DFT results

compound & space group & system & functional & result \\
\hline
MgNiO$_2$ (magnesium nickel oxide) & P4/mmm, No. 123 & temperature: 300, grain: 20, mass of: Mg, mass: 58.7 & Boltzmann equation in the hybrid HSE06, with Mg's mass set to 58.7 & mean relative phonon linewidth at 300 K (BTE, HSE06, one element's mass changed) 1.64 %; wave-like tunneling fraction of κ$_L$ at 300 K from the HSE06 Boltzmann transport equation with one element's atomic mass altered 0.68 %; 4ph share of the total scattering rate of heat-carrying phonons at 300 K (HSE06 phonon BTE, mass substitution on one element) 7.2 %; phonon mean free path at 50% cumulative lattice thermal conductivity at 300 K (BTE, HSE06, one element's mass changed) 228.7 nm \\
BaPbF$_6$ (barium lead fluoride) & R$\bar{3}$, No. 148 & temperature: 300, mass of: Pb, mass: 118.7 & Boltzmann equation in the hybrid HSE06, with Pb's mass set to 118.7 & mean relative phonon linewidth at 300 K (BTE, HSE06, one element's mass changed) 9.99 % \\